When an O vacancy holding one H in amorphous In-W oxide (In:W = 5:1) is calculated with DD-PBE0 (remark: a learned potential made the glass; not checked against measurements), the standard deviation over sites of the reaction energy per H of filling the vacancy from H2 gas (charge 0 when empty and +1 when filled, Fermi level at the conduction band minimum) is 1.04 eV.